HSE06 gives AgTeF6 (Fm-3m, cubic) (ε_biax = +2.4% in the (111) plane) a density of states within about 0.2 eV of the Fermi level of 0.215 states/eV per atom, an energy relative to the unstrained cell of 1.170 meV/atom and a mean in-plane stress, positive in tension of 0.358 GPa. PBEsol gives AuAsO4 (I-4, tetragonal) a long-wavelength refractive index (mean over directions) of 2.267 and a birefringence (extraordinary less ordinary index) of -0.544. r2SCAN gives InTa3 (P4/mmm, tetragonal) (+2.4% strain applied along the [001] axis) a density of states within about 0.2 eV of the Fermi level of 0.517 states/eV per atom, a mean Fermi velocity of 4.080 10⁵ m/s, a Drude plasma energy (mean over directions) of 3.957 eV, a Drude plasma energy (in the basal plane) of 4.472 eV, a Drude plasma energy (along c) of 2.642 eV and a resistivity times mean free path, ρλ (mean over directions) of 16.30 10⁻¹⁶ Ω m². mTASK gives Li2MgCdBiSb (Pmm2) an electron effective mass of 0.12 m_e. evGW0@PBEsol predicts that Ga3BP3Sb (Amm2, orthorhombic) has a calculated band gap of 1.41 eV. BEEF-vdW predicts that SnGeSeTe (R3m) has a hole mass (harmonic mean over directions) of 0.272 m_e, a shear modulus (Hill average) of 16.55 GPa, a Young's modulus (Hill average) of 40.97 GPa, an elastic constant C11 of 67.85 GPa and an elastic constant C12 of 18.72 GPa. HSE06 gives Cd2Mg2SSe3 (P3m1, trigonal) (biaxially strained by +2% in the (11-20) plane, cell otherwise fixed) a calculated smallest direct gap of 2.104 eV. PBEsol predicts that Mn2P (I4/mcm, tetragonal) (+1.2% [001]/[110] shear strain) has a density of states within about 0.2 eV of the Fermi level of 1.195 states/eV per atom, an energy relative to the unstrained cell of 0.492 meV/atom and a shear stress of 1.230 GPa. HSE06 predicts that Ca3As2P (P-62m, hexagonal) (+1.5% strain applied along the [0001] axis) has a calculated smallest direct gap of 1.650 eV, an energy relative to the unstrained cell of 1.727 meV/atom and a uniaxial stress, positive in tension of 1.433 GPa. PBEsol+SOC gives Au4HfSi (Cmmm, orthorhombic) a density of states within about 0.2 eV of the Fermi level of 0.220 states/eV per atom. SevenNet-0 (machine-learned potential) predicts that NbLi3S3Te (R3m, rhombohedral) has a volume of 30.1 Å³/atom. r2SCAN gives InAgZr6 (Pm-3, cubic) a resistivity at 300 K of 50.7 μΩ cm. PET-MAD-S 1.6 (machine-learned potential) gives PdSr2H4 (I4/mmm, tetragonal) a formation energy of -0.59 eV/atom. PBEsol predicts that AlCaPO (P63mc, hexagonal) (keeping the CaAlAsO lattice) has a calculated band gap of 2.28 eV. PBEsol predicts that CaSr2BaSeS3 (Pm, monoclinic) has a formation energy of -2.12 eV/atom. LDA predicts that Ga2B3P5 (Imm2) (remark: doubtful: the gap is so narrow that the bands may be crossed or inverted) has a calculated smallest direct gap of 0.157 eV. HSE06 gives α-Zr2N2S (-2.4% axial strain along [0001] at fixed cross-section) a calculated smallest direct gap of 2.589 eV. rVV10 gives HfSnPtS6 (P312) a formation energy of -0.82 eV/atom. r2SCAN gives MnCoCaGe2 (I-4m2, tetragonal) (ε_biax = +1.5% in the (001) plane) a calculated band gap of 0.00 eV. MACE-MPA-0 (machine-learned potential) gives VTi2Si2 (P4/mbm, tetragonal) (+1% strain applied along the [110] axis) a lowest optical phonon at the zone centre (negative if imaginary) of 120.6 cm⁻¹. PBEsol predicts that ordered LuTe0.5S0.5 (R3m, rhombohedral) (remark: doubtful: the average over energy may be far from the value at the Fermi level itself, and can even change the other way) has a density of states within about 0.2 eV of the Fermi level of 0.150 states/eV per atom. SevenNet-l3i5 (machine-learned potential) predicts that SnGeSiO6 (P312) has a lowest optical phonon at the zone centre (negative if imaginary) of 201.8 cm⁻¹. r2SCAN gives SnSiS2Se2 (C2, monoclinic) a lowest optical phonon at the zone centre (negative if imaginary) of 56.14 cm⁻¹, a mean lattice thermal conductivity at 300 K of 3.615 W/(m K) and a mean lattice thermal conductivity at 300 K with a single isotope of each element of 3.698 W/(m K). HSE06 predicts that Sc4Se3STe2 (C2) (-1% biaxial strain in the (010) plane) has a calculated smallest direct gap of 1.953 eV, an energy relative to the unstrained cell of 2.124 meV/atom and a mean in-plane stress, positive in tension of -1.303 GPa.